{"formula": "amorphous oxide with a metal composition of In:Ga:Zn = 1:3:2", "case": "O atom (bonded to 2 Ga and 1 Zn; 3.16 Å from the defect) at an O vacancy (charge +2; the missing O was bonded to 2 Ga and 1 Zn; nearest metals Ga at 1.9 Å, Zn at 2.6 Å, Ga at 2.6 Å, Ga at 3.3 Å and Zn at 3.4 Å)", "xc": "LAK on r²SCAN geometries", "remark": "such values missed their lab check; a learned potential made the glass", "quadrupole coupling C_Q of ¹⁷O [MHz]": -4.17}
{"formula": "amorphous Ga-Zn oxide (Ga:Zn = 2:1)", "case": "O atom (neighbours Ga at 1.86 Å (which has 4 O), Ga at 1.87 Å (4 O), Ga at 1.92 Å (4 O); 3.98 Å from the defect) at an O vacancy holding one H (charge +1; as H on metal; the missing O was bonded to 2 Ga and 1 Zn; nearest metals Ga at 1.7 Å, Zn at 2.0 Å, Ga at 2.5 Å, Zn at 2.9 Å and Ga at 3.1 Å)", "xc": "DFT (r2SCAN)", "remark": "such values missed their lab check; a learned potential made the glass; includes a lasting rearrangement of the glass", "quadrupole coupling C_Q of ¹⁷O [MHz]": 5.55, "field-gradient asymmetry η": 0.36}
{"formula": "amorphous oxide with a metal composition of In:Ga:Zn = 2:3:1", "case": "O atom (bonded to 1 In and 3 Ga; 3.08 Å from the defect) at interstitial H (charge +1; as a hydroxyl; nearest metals Zn at 2.5 Å, In at 2.7 Å, Zn at 2.7 Å, In at 2.8 Å and Ga at 3.1 Å)", "xc": "DFT (r2SCAN)", "remark": "such values missed their lab check; a learned potential made the glass; includes a lasting rearrangement of the glass", "quadrupole coupling C_Q of ¹⁷O [MHz]": -1.68, "field-gradient asymmetry η": 0.70}
{"formula": "amorphous oxide with a metal composition of In:Ga:Zn = 1:4:1", "case": "O atom (bonded to 1 In and 2 Ga; 2.87 Å from the defect) at an O vacancy holding one H (charge -1; as H on metal; the missing O was bonded to 1 In, 2 Ga and 1 Zn; nearest metals Zn at 2.1 Å, In at 2.2 Å, Ga at 2.2 Å, Ga at 2.8 Å and Zn at 3.1 Å)", "xc": "HSE06 on r²SCAN geometries", "remark": "such values missed their lab check; a learned potential made the glass; it may ionize in a larger cell; metals trap two of the electrons, and in HSE06 such forms are almost never as stable as charge +1", "quadrupole coupling C_Q of ¹⁷O [MHz]": 3.73}
{"formula": "amorphous oxide with a metal composition of In:Ga:Zn = 10:1:1", "case": "O atom (bonded to 3 In; 2.61 Å from the defect) at an O vacancy (charge 0; the missing O was bonded to 4 In; nearest metals In at 1.5 Å, In at 1.9 Å, In at 2.4 Å, In at 2.6 Å and In at 3.7 Å)", "xc": "LAK on r²SCAN geometries", "remark": "such values missed their lab check; a learned potential made the glass; includes a lasting rearrangement of the glass", "quadrupole coupling C_Q of ¹⁷O [MHz]": 3.94}
{"formula": "amorphous gallium-zinc oxide (1:5 Ga:Zn)", "case": "O atom (neighbours Ga at 1.81 Å (which has 4 O), Zn at 1.95 Å (4 O), Zn at 1.95 Å (4 O); 3.22 Å from the defect) at an O vacancy (charge 0; the missing O was bonded to 1 Ga and 3 Zn; nearest metals Zn at 1.4 Å, Zn at 1.8 Å, Zn at 1.9 Å, Ga at 3.0 Å and Zn at 3.4 Å)", "xc": "DFT (r2SCAN)", "remark": "such values missed their lab check; a learned potential made the glass; includes a lasting rearrangement of the glass; the sign means little, as η is near 1", "quadrupole coupling C_Q of ¹⁷O [MHz]": 5.43, "field-gradient asymmetry η": 0.96}
{"formula": "amorphous indium-gallium oxide (1:5 In:Ga)", "case": "O atom (bonded to 1 In and 3 Ga; 2.41 Å from the defect) at interstitial H (charge -1; as a hydroxyl; nearest metals Ga at 2.5 Å, In at 2.7 Å, Ga at 2.7 Å, Ga at 2.9 Å and Ga at 2.9 Å)", "xc": "DFT (r2SCAN)", "remark": "such values missed their lab check; a learned potential made the glass; metals trap two of the electrons, and in HSE06 such forms are almost never as stable as charge +1; the sign means little, as η is near 1", "quadrupole coupling C_Q of ¹⁷O [MHz]": 2.12, "field-gradient asymmetry η": 0.95}
{"formula": "amorphous indium-gallium oxide (3:1 In:Ga)", "case": "O atom (bonded to 3 In and 1 Ga; 2.70 Å from the defect) at an O vacancy holding one H (charge -1; as H on metal; the missing O was bonded to 3 In and 1 Ga; nearest metals Ga at 1.7 Å, In at 1.9 Å, In at 2.4 Å, In at 2.5 Å and In at 3.6 Å)", "xc": "HSE06 on r²SCAN geometries", "remark": "such values missed their lab check; a learned potential made the glass; it may ionize in a larger cell; metals trap two of the electrons, and in HSE06 such forms are almost never as stable as charge +1", "quadrupole coupling C_Q of ¹⁷O [MHz]": -2.69}
{"formula": "amorphous In-Ga-Zn oxide (In:Ga:Zn = 1:2:1)", "case": "O atom (bonded to 1 Ga and 3 Zn; 2.48 Å from the defect) at an O vacancy with one H 3.9 Å away (charge -1; as H on metal; the missing O was bonded to 1 In and 2 Ga; the metals nearest to the vacant site are In at 1.4 Å, Ga at 1.7 Å, Zn at 2.2 Å, Ga at 2.8 Å and Zn at 3.6 Å)", "xc": "DFT (r2SCAN)", "remark": "such values missed their lab check; a learned potential made the glass; metals trap two of the electrons, and in HSE06 such forms are almost never as stable as charge +1; the sign means little, as η is near 1", "quadrupole coupling C_Q of ¹⁷O [MHz]": 2.36, "field-gradient asymmetry η": 0.91}
{"formula": "amorphous oxide with a metal composition of In:Ga:Zn = 1:1:2", "case": "O atom (bonded to 1 In and 2 Ga; 3.02 Å from the defect) at an O vacancy (charge 0; the missing O was bonded to 2 Ga and 1 Zn; nearest metals Ga at 1.5 Å, Ga at 1.7 Å, Zn at 2.0 Å, Zn at 3.5 Å and Ga at 3.6 Å)", "xc": "HSE06 on r²SCAN geometries", "remark": "such values missed their lab check; a learned potential made the glass", "quadrupole coupling C_Q of ¹⁷O [MHz]": 5.42}
{"formula": "amorphous gallium-zinc oxide (1:2 Ga:Zn)", "case": "O atom (neighbours Zn at 1.89 Å (which has 2 O), Zn at 1.92 Å (4 O), Zn at 1.95 Å (4 O); 2.8 Å from the defect) at an O vacancy (charge 0; the missing O was bonded to 4 Zn; nearest metals Zn at 1.4 Å, Zn at 1.4 Å, Zn at 1.7 Å, Zn at 3.1 Å and Zn at 3.4 Å)", "xc": "DFT (r2SCAN)", "remark": "such values missed their lab check; a learned potential made the glass; the sign means little, as η is near 1", "quadrupole coupling C_Q of ¹⁷O [MHz]": 4.19, "field-gradient asymmetry η": 0.93}
{"formula": "amorphous In-Ga-Zn oxide (In:Ga:Zn = 1:3:6)", "case": "O atom (bonded to 2 In and 2 Zn; 2.80 Å from the defect) at an O vacancy holding one H (charge -1; as H on metal; the missing O was bonded to 3 In and 1 Zn; nearest metals In at 2.1 Å, Zn at 2.3 Å, In at 2.4 Å, In at 2.4 Å and In at 3.1 Å)", "xc": "DFT (r2SCAN)", "remark": "such values missed their lab check; a learned potential made the glass; it may ionize in a larger cell; metals trap two of the electrons, and in HSE06 such forms are almost never as stable as charge +1", "quadrupole coupling C_Q of ¹⁷O [MHz]": 3.39, "field-gradient asymmetry η": 0.54}
{"formula": "amorphous In-Ga oxide (In:Ga = 2:1)", "case": "O atom (bonded to 3 In and 1 Ga; 3.64 Å from the defect) at interstitial H (charge -1; as a hydroxyl; nearest metals In at 2.8 Å, In at 2.9 Å, Ga at 2.9 Å, In at 3.0 Å and In at 3.1 Å)", "xc": "DFT (r2SCAN)", "remark": "such values missed their lab check; a learned potential made the glass; metals trap two of the electrons, and in HSE06 such forms are almost never as stable as charge +1; includes a lasting rearrangement of the glass", "quadrupole coupling C_Q of ¹⁷O [MHz]": -0.96, "field-gradient asymmetry η": 0.66}
{"formula": "amorphous oxide with a metal composition of In:Ga:Zn = 5:1:6", "case": "O atom (neighbours Ga at 1.86 Å (which has 4 O), Zn at 2.03 Å (3 O), In at 2.15 Å (6 O), Zn at 2.45 Å (5 O); 3.5 Å from the defect) at an O vacancy with one H 3.7 Å away (charge -1; as H on metal; the missing O was bonded to 2 In and 2 Zn; the metals nearest to the vacant site are Zn at 1.8 Å, In at 2.0 Å, Zn at 2.3 Å, In at 2.7 Å and In at 3.4 Å)", "xc": "LAK on r²SCAN geometries", "remark": "such values missed their lab check; a learned potential made the glass; it may ionize in a larger cell; metals trap two of the electrons, and in HSE06 such forms are almost never as stable as charge +1", "quadrupole coupling C_Q of ¹⁷O [MHz]": 4.01, "field-gradient asymmetry η": 0.75}
{"formula": "amorphous Ga-Zn oxide (Ga:Zn = 5:1)", "case": "O atom (bonded to 2 Ga and 1 Zn; 2.99 Å from the defect) at an O vacancy (charge +2; the missing O was bonded to 3 Ga; nearest metals Ga at 2.0 Å, Ga at 2.2 Å, Ga at 2.2 Å, Ga at 3.1 Å and Ga at 3.6 Å)", "xc": "DFT (r2SCAN)", "remark": "such values missed their lab check; a learned potential made the glass", "quadrupole coupling C_Q of ¹⁷O [MHz]": 5.35, "field-gradient asymmetry η": 0.46}
{"formula": "amorphous Ga2O3", "case": "O atom (bonded to 3 Ga; 2.83 Å from the defect) at an O vacancy holding one H (charge +1; as H on metal; the missing O was bonded to 3 Ga; nearest metals Ga at 1.8 Å, Ga at 2.2 Å, Ga at 2.3 Å, Ga at 3.1 Å and Ga at 3.6 Å)", "xc": "HSE06 on r²SCAN geometries", "remark": "such values missed their lab check; a learned potential made the glass", "quadrupole coupling C_Q of ¹⁷O [MHz]": 5.41}
{"formula": "amorphous oxide with a metal composition of In:Ga:Zn = 2:1:3", "case": "O atom (bonded to 1 In and 3 Zn; 2.84 Å from the defect) at an O vacancy holding one H (charge -1; as H on metal; the missing O was bonded to 2 In and 2 Zn; nearest metals Zn at 1.5 Å, In at 1.7 Å, Zn at 2.1 Å, In at 2.5 Å and In at 3.5 Å)", "xc": "LAK on r²SCAN geometries", "remark": "such values missed their lab check; a learned potential made the glass; it may ionize in a larger cell; metals trap two of the electrons, and in HSE06 such forms are almost never as stable as charge +1", "quadrupole coupling C_Q of ¹⁷O [MHz]": 2.02}
{"formula": "amorphous oxide with a metal composition of In:Ga:Zn = 5:1:3", "case": "O atom (bonded to 4 In; 2.71 Å from the defect) at interstitial H (charge -1; as H on metal; nearest metals Zn at 1.7 Å, In at 1.9 Å, In at 2.7 Å, In at 3.3 Å and Ga at 3.3 Å)", "xc": "HSE06 on r²SCAN geometries", "remark": "such values missed their lab check; a learned potential made the glass; usually not the lowest form at this charge", "quadrupole coupling C_Q of ¹⁷O [MHz]": 4.02}
{"formula": "amorphous In-Ga oxide (In:Ga = 1:2)", "case": "O atom (bonded to 3 In and 1 Ga; 3.20 Å from the defect) at interstitial H (charge +1; as a hydroxyl; nearest metals In at 2.5 Å, In at 2.5 Å, In at 2.7 Å, Ga at 2.7 Å and Ga at 2.7 Å)", "xc": "LAK on r²SCAN geometries", "remark": "such values missed their lab check; a learned potential made the glass", "quadrupole coupling C_Q of ¹⁷O [MHz]": -1.71}
{"formula": "amorphous indium-gallium oxide (1:1 In:Ga)", "case": "O atom (bonded to 2 In and 1 Ga; 2.74 Å from the defect) at an O vacancy with one H 4.3 Å away (charge -1; as H on metal; the missing O was bonded to 1 In and 2 Ga; the metals nearest to the vacant site are Ga at 1.6 Å, Ga at 1.7 Å, In at 1.8 Å, Ga at 2.7 Å and Ga at 4.2 Å)", "xc": "LAK on r²SCAN geometries", "remark": "such values missed their lab check; a learned potential made the glass; metals trap two of the electrons, and in HSE06 such forms are almost never as stable as charge +1", "quadrupole coupling C_Q of ¹⁷O [MHz]": 3.99}
{"formula": "amorphous indium-zinc oxide (1:2 In:Zn)", "case": "O atom (bonded to 4 Zn; 2.85 Å from the defect) at interstitial H (charge -1; as H on metal; nearest metals Zn at 1.9 Å, In at 1.9 Å, Zn at 1.9 Å, Zn at 3.2 Å and Zn at 3.2 Å)", "xc": "DFT (r2SCAN)", "remark": "such values missed their lab check; a learned potential made the glass; usually not the lowest form at this charge; includes a lasting rearrangement of the glass", "quadrupole coupling C_Q of ¹⁷O [MHz]": -1.69, "field-gradient asymmetry η": 0.55}
{"formula": "amorphous gallium-zinc oxide (1:1 Ga:Zn)", "case": "O atom (bonded to 1 Ga and 3 Zn; 2.89 Å from the defect) at interstitial H (charge -1; as H on metal; nearest metals Zn at 1.6 Å, Zn at 2.0 Å, Zn at 3.2 Å, Ga at 3.2 Å and Zn at 3.5 Å)", "xc": "HSE06 on r²SCAN geometries", "remark": "such values missed their lab check; a learned potential made the glass; usually not the lowest form at this charge; the sign means little, as η is near 1", "quadrupole coupling C_Q of ¹⁷O [MHz]": -2.47}
{"formula": "low-density non-crystalline InGaZnO4 (mass density 4.75 g/cm³)", "case": "O atom (bonded to 2 In and 2 Zn; 3.08 Å from the defect) at an O vacancy holding one H (charge -1; as H on metal; the missing O was bonded to 2 In, 1 Ga and 1 Zn; nearest metals In at 1.7 Å, Ga at 2.0 Å, In at 2.4 Å, Zn at 2.7 Å and Zn at 3.4 Å)", "xc": "HSE06 on r²SCAN geometries", "remark": "such values missed their lab check; a learned potential made the glass; it may ionize in a larger cell; metals trap two of the electrons, and in HSE06 such forms are almost never as stable as charge +1", "quadrupole coupling C_Q of ¹⁷O [MHz]": 1.99}
{"formula": "amorphous oxide with a metal composition of In:Ga:Zn = 3:2:1", "case": "O atom (bonded to 3 In and 1 Zn; 3.35 Å from the defect) at an O vacancy (charge 0; the missing O was bonded to 1 In and 2 Ga; nearest metals Ga at 1.5 Å, In at 1.9 Å, Ga at 2.2 Å, Ga at 3.4 Å and Ga at 3.5 Å)", "xc": "HSE06 on r²SCAN geometries", "remark": "such values missed their lab check; a learned potential made the glass", "quadrupole coupling C_Q of ¹⁷O [MHz]": -2.42}
{"formula": "amorphous indium-zinc oxide (1:3 In:Zn)", "case": "O atom (bonded to 4 Zn; 3.40 Å from the defect) at an O vacancy (charge +2; the missing O was bonded to 4 Zn; nearest metals Zn at 1.9 Å, Zn at 2.1 Å, Zn at 2.4 Å, Zn at 2.9 Å and Zn at 2.9 Å)", "xc": "DFT (r2SCAN)", "remark": "such values missed their lab check; a learned potential made the glass", "quadrupole coupling C_Q of ¹⁷O [MHz]": 1.84, "field-gradient asymmetry η": 0.32}
{"formula": "amorphous In2O3", "case": "O atom (neighbours In at 2.06 Å (which has 4 O), In at 2.09 Å (5 O), In at 2.10 Å (6 O); 2.94 Å from the defect) at an O vacancy with one H 2.6 Å away (charge -1; as H on metal; the missing O was bonded to 4 In; the metals nearest to the vacant site are In at 1.8 Å, In at 2.1 Å, In at 2.3 Å, In at 3.0 Å and In at 3.9 Å)", "xc": "HSE06 on r²SCAN geometries", "remark": "such values missed their lab check; a learned potential made the glass; it may ionize in a larger cell; metals trap two of the electrons, and in HSE06 such forms are almost never as stable as charge +1; the sign means little, as η is near 1", "quadrupole coupling C_Q of ¹⁷O [MHz]": 4.79, "field-gradient asymmetry η": 0.94}
{"formula": "amorphous indium-zinc oxide (1:1 In:Zn)", "case": "O atom (bonded to 3 In; 3.10 Å from the defect) at an O vacancy holding one H (charge -1; as H on metal; the missing O was bonded to 1 In and 3 Zn; nearest metals Zn at 2.2 Å, Zn at 2.2 Å, Zn at 2.2 Å, In at 2.3 Å and Zn at 2.7 Å)", "xc": "DFT (r2SCAN)", "remark": "such values missed their lab check; a learned potential made the glass; it may ionize in a larger cell; metals trap two of the electrons, and in HSE06 such forms are almost never as stable as charge +1", "quadrupole coupling C_Q of ¹⁷O [MHz]": 2.37, "field-gradient asymmetry η": 0.06}
{"formula": "amorphous In-Ga-Zn oxide (In:Ga:Zn = 4:1:1)", "case": "O atom (bonded to 2 In and 1 Ga at 1.80 to 2.31 Å), defect-free, quenched sample 6", "xc": "HSE06 on r²SCAN geometries", "remark": "such values missed their lab check; a learned potential made the glass", "quadrupole coupling C_Q of ¹⁷O [MHz]": 2.17}
{"formula": "amorphous indium-zinc oxide (2:1 In:Zn)", "case": "O atom (bonded to 2 In and 2 Zn at 1.99 to 2.25 Å), melt-quench model no. 8, without defects", "xc": "HSE06 on r²SCAN geometries", "remark": "such values missed their lab check; a learned potential made the glass", "quadrupole coupling C_Q of ¹⁷O [MHz]": 4.81}
{"formula": "amorphous indium-zinc oxide (1:5 In:Zn)", "case": "O atom (bonded to 1 In and 3 Zn; 3.51 Å from the defect) at an O vacancy holding two H (charge +2; as one H on metal and a hydroxyl; the missing O was bonded to 2 In and 2 Zn; nearest metals Zn at 1.9 Å, Zn at 1.9 Å, In at 2.6 Å, In at 2.9 Å and Zn at 3.3 Å)", "xc": "LAK on r²SCAN geometries", "remark": "such values missed their lab check; a learned potential made the glass; the sign means little, as η is near 1", "quadrupole coupling C_Q of ¹⁷O [MHz]": 2.43}